First-principles data

r2SCAN on HSE06 geometries predicts that As on Si's site next to F on C's site in 4H-SiC (P63mc) (4H polytype, charge +1, spin 1/2, on the hexagonal site of Si and the quasi-cubic site of C, about C1 symmetry, nucleus: Si with 4 C at 1.88 to 1.90 Å, 2.96 Å from the atom with the most spin) (remark: the isotropic part lacks core polarization) has an isotropic ²⁹Si hyperfine coupling a of -28.1 MHz and an axial ²⁹Si hyperfine coupling b (A∥ = a + 2b) of -2.09 MHz.

harmonic transition-state theory on r2SCAN+rVV10//rev-vdW-DF2 predicts that Ti(CH3)Cl2* → Ti(CH3)Cl* + Cl* on the Si/Ti-terminated C54-TiSi2(131) surface (lattice parameters a < b < c) (remark: the same calculation in rev-vdW-DF2 missed its lab check on barriers) has a log10 of the forward rate constant in s⁻¹ (200 °C) of 2.9, a log10 of the forward rate constant in s⁻¹ (300 °C) of 4.6, a log10 of the forward rate constant in s⁻¹ (400 °C) of 5.7 and a log10 of the backward rate constant in s⁻¹ (300 °C, per site at unit coverages) of 4.1.

r2SCAN+rVV10 gives an unsupported (010) nanosheet comprising 6 cationic layers of antipolar Pbca-HfO2 (Miller indices referred to a 10.0 × 5.2 × 5.0 Å cell, NH substituted for O, 2 per 50 Å² surface cell on each side) (remark: not checked against measurements) a spacing between cation layers 1 and 2 (counted from the surface, mean of both faces) of 2.442 Å, a spacing between cation layers 2 and 3 (counted from the surface, mean of both faces) of 2.624 Å and a spacing between cation layers 3 and 4 (counted from the surface, mean of both faces) of 2.612 Å.

ωB97M-V//r2SCAN+rVV10 gives the ligand transfer F* + GaCl3 → Cl* + GaFCl2, which hands Cl to a top La atom (originally bonded to 9 F) on LaF3(0001) (1.33 nm² cell) (remark: not checked against measurements) an energy of the most strongly bound state found (relative to the separated reactants) of -1.94 eV and a reaction energy (from the most strongly bound state found to the separated products) of 2.09 eV.

r2SCAN on HSE06 geometries predicts that Sn incorporated on the Si sublattice adjacent to the Cu interstitial in α-quartz silicon dioxide (charge 0, spin 1/2, about C1 symmetry, nucleus: O with 1 Si at 1.60 Å and 1 Sn at 1.96 Å, 1.96 Å from the atom with the most spin) (remark: this charge is never the stable one) has a quadrupole coupling eQVzz/h of ¹⁷O of -4.08 MHz and a net spin on the atom (in its Voronoi cell) of 0.100 electrons.

rev-vdW-DF2 gives an ordered monolayer of the carboxylic acid C13H23F3O2 (R-COOH → RCOO* + H*, R = 12,12,12-trifluorododecyl, H* on a surface anion) on uncoated rutile-phase SnO2(110) (Γ = 3.11 molecules nm⁻², 2/cell) (remark: this kind of calculation missed its lab check; sensitive to the slab's thickness; such tilts were far too large) a mean tilt of the tails from the surface normal of 56 degrees.

r2SCAN+rVV10 predicts that Si(OEt)4 adsorbed on bare In0.5Ga0.5As(110) (coverage 0.51 per nm², intact) (remark: the alloy is an ordered stand-in) has a deformation energy of the surface of 0.22 eV, a deformation energy of the adsorbate of 0.35 eV, an interaction energy of the deformed adsorbate and surface of -2.02 eV and a nonlocal dispersion term of the adsorption energy of -0.68 eV.

PBEsol gives Ru diffusion along the coincidence interface of Rh(111) with β-Si3N4(0001) (matched at 25:3 surface cells, rotated by 30°, Si3N4 strained by 2% and 2%) (remark: the same calculation in r2SCAN missed its lab check; an idealized interface) an energy of the substitutional Ru above the most stable state of Ru there of 0.00 eV, an energy of the pair of substitutional Ru and a vacancy on Rh sites above the most stable state of Ru there of 0.75 eV and an energy of the Ru interstitial or interstitialcy above the most stable state of Ru there of 1.47 eV.

ωB97M-V/SMD//B3LYP-D4 predicts that transition state 1 in the aqueous-phase Zr–O scission of the ZrO2 model cluster Zr(OH)3-OZr(OH)3 by HF (4 further explicit waters, etchant at 1 mol/L, a path on which the metal first binds the new group; at this point: Zr-F forms) has a Zr-O Wiberg bond order (bond to the leaving group) of 0.80, an intrinsic atomic orbital charge on the central Zr of 1.76 e, an intrinsic atomic orbital charge on the leaving O of -0.81 e and a Zr-F Wiberg bond order (forming bond) of 0.07.

r2SCAN molecular dynamics predicts that one impact of a neutral 50 eV Ar atom on β-phase Si3N4(0001), clean and reconstructed (impact at θ_i = 30°, aimed 0.99 Å off N lying 1.7 Å below the top and 1.98 Å off Si lying 1.9 Å below the top, slab held at 0 K, depths counted downward from the highest host atom, negative above it) (remark: one trajectory, not a mean) has a distance from the projectile to its nearest atom (at 29.4 fs) of 1.54 Å, a distance from the projectile to its nearest atom (at 30.5 fs) of 1.54 Å, a distance from the projectile to its nearest atom (at 63.5 fs) of 2.22 Å, a distance from the projectile to its nearest atom (at 130.8 fs) of 2.71 Å, a distance from the projectile to its nearest atom (at 176.8 fs) of 2.87 Å and a distance from the projectile to its nearest atom (at 215.7 fs) of 3.86 Å.

HSE06-D3(BJ)//r2SCAN+rVV10 gives the etch step (*Ge)GeF3 + HF(g) + H2O(g) → *GeH + GeF4(g) + H2O(g) (HF breaking the last Ge-Ge back bond, with H2O as the proton's relay; once the site has reacted with 2 HF) on Ge(111), with one H on each top Ge atom (1.25 nm² cell) (remark: not checked against measurements; a better way to the gas may need less; may include the relief of strain in an etched pit; other bonds change too; the product probably lies well above its usual form) a desorption energy of both gaseous products of 0.89 eV.

LAK on r2SCAN geometries predicts that an O atom (bonded to 3 In and 1 Zn; 2.96 Å from the defect) at interstitial H (charge -1; as H on metal; nearest metals In at 1.7 Å, Zn at 1.8 Å, In at 2.1 Å, In at 3.3 Å and In at 3.4 Å) in amorphous ternary oxide containing indium and zinc in a mole ratio of 2 to 1 (remark: such values missed their lab check; a learned potential made the glass; usually not the lowest form at this charge) has a quadrupole coupling C_Q of ¹⁷O of -0.99 MHz.